When Ti7Pd9Sb9 (C2) is calculated with GGA-PBEsol, the energy of formation is -0.60 eV per atom.
We ran DD-r²SCANH with spin-orbit coupling on Li2LaAlSe4 (I-42m) and found that its excess of the least direct gap over the band gap by DD-r2SCANH is 0.29 eV.
We ran r²SCANh on LaAsS (Pnma) and found that its calculated band gap is 0.88 eV.
When Sr2ZnReO6 (I4/m) is calculated with r²SCAN, the energy of formation is -2.41 eV per atom.